First-principles data

According to RPBE, diffusion of the interstitial C along the Σ3 (111)[1-10] symmetric tilt grain boundary in fluorite NiSi2 (remark: not checked against measurements; some host atoms leave their sites in the lowest form) has a migration barrier (along [1-10]) of 0.67 eV, a migration barrier (along [11-2]) of 0.67 eV, a migration barrier in the easiest direction minus the bulk's of 0.22 eV and a migration barrier in the easiest direction minus the bulk's, plus the segregation energy of -1.00 eV. At the optB86b-vdW on r2SCAN geometries level, vacancy-assisted gold migration in NbSi₂ in P6₂22 (substituting for Nb, as a complex with a vacant Nb site) (remark: not checked against measurements; an upper bound; activation energies built on it missed their lab check) shows a migration barrier (along [001]) of 4.90 eV, a upper bound on the migration barrier (in all three dimensions) of 5.26 eV and a top of the highest hop in which the guest moves (above the lowest guest-vacancy pair) of 1.12 eV. At the RPBE on r2SCAN geometries level, diffusion of interstitial cobalt in HfB₂ in P6/mmm (remark: not checked against measurements) shows a migration barrier (within the (001) plane) of 1.91 eV, a migration barrier (in all three dimensions) of 2.22 eV, an energy of the true interstitial above the lowest form, where it takes a host atom's site of 1.47 eV and a migration barrier as a true interstitial, never resting on a host atom's site of 0.45 eV. According to optB86b-vdW on r2SCAN geometries, vacancy-assisted iridium migration in ZrC in Fm3̄m (substituting for Zr, as a complex with a vacant Zr site) (remark: not checked against measurements; a lower path may be missing; activation energies built on it missed their lab check) has a migration barrier (in all three dimensions) of 5.51 eV and a top of the highest hop in which the guest moves (above the lowest guest-vacancy pair) of 5.33 eV. At the DFT (r2SCAN) level, diffusion of interstitial magnesium in MoP in P6̄m2 (remark: not checked against measurements) shows a migration barrier (within the (001) plane) of 1.08 eV, a migration barrier (in all three dimensions) of 1.61 eV and a solution energy at the highest saddle (against bulk Mg) of 6.91 eV. According to DFT (PBEsol), diffusion of the interstitial N along the coincidence interface of RuAl(110) with Ti(0001) (CSL-type match of 10:18 surface cells, in-plane rotation 5.3°, Ti strain -2.2% and -4.2%) (remark: the same calculation in r2SCAN missed its lab check; an idealized interface; the defect probably lies lower away from the interface) has a migration barrier (along [001]) of 0.85 eV, a migration barrier (along [1-10]) of 0.85 eV, a migration barrier in the easiest direction minus the bulk's of -0.95 eV and a migration barrier in the easiest direction minus the bulk's, plus the segregation energy of -3.42 eV. According to r2SCAN+rVV10, diffusion of the interstitial H along the coincidence interface of Al3Sc(111) with two sheets of graphene (supercell with 3:16 surface unit cells, rotation angle 30°, in-plane strains in graphene of 1.8% and 1.8%) (remark: the same calculation in r2SCAN missed its lab check; an idealized interface) has a migration barrier (along [10-1]) of 0.95 eV, a migration barrier (along [-12-1]) of 0.95 eV, a migration barrier in the easiest direction minus the bulk's of 0.79 eV and a migration barrier in the easiest direction minus the bulk's, plus the segregation energy of -0.44 eV. According to DFT (r2SCAN), diffusion of the pair of substitutional B and a vacancy on Si sites along the (103)[010] symmetric tilt grain boundary in C11b MoSi2 (remark: not checked against measurements) has a migration barrier (along [010]) of 1.27 eV, a migration barrier (along [-301]) of 2.44 eV, a migration barrier in the easiest direction minus the bulk's of 0.66 eV and a migration barrier in the easiest direction minus the bulk's, plus the segregation energy of -1.61 eV. According to RPBE on r2SCAN geometries, vacancy-assisted magnesium migration in Mo₂C in Pbcn (Mo-site substitution plus Mo vacancy, a < c < b cell convention) (remark: not checked against measurements; activation energies built on it missed their lab check) has a migration barrier (within the (010) plane) of 2.79 eV, a upper bound on the migration barrier (in all three dimensions) of 2.97 eV and a top of the highest hop in which the guest moves (above the lowest guest-vacancy pair) of 1.03 eV. At the hybrid DFT (HSE06) level, diffusion of interstitial sulfur in c-BN (path: the lowest for long-range travel, charge 0) (remark: not checked against measurements) shows a migration barrier of 4.89 eV, a migration volume (positive if pressure raises the barrier) of -0.7 Å³, a slope of the migration barrier with tensile biaxial strain in the (001) plane (minimum over orientations) of -110 meV/%, a slope of the migration barrier with tensile biaxial strain in the (001) plane (maximum over orientations) of 174 meV/%, a slope of the migration barrier with tensile strain under uniaxial stress along [110] (minimum over orientations) of -147 meV/% and a slope of the migration barrier with tensile strain under uniaxial stress along [110] (maximum over orientations) of 264 meV/%. According to RPBE on r2SCAN geometries, vacancy-assisted gallium migration in HfC in Fm3̄m (substituting for C, as a complex with a vacant C site) (remark: not checked against measurements; activation energies built on it missed their lab check) has a migration barrier (in all three dimensions) of 3.03 eV and a top of the highest hop in which the guest moves (above the lowest guest-vacancy pair) of 2.14 eV. At the DFT (PBEsol) level, platinum-vacancy-assisted migration of platinum-site zinc in face-centered cubic Pt (path: the lowest for long-range travel) shows a migration barrier of 1.41 eV.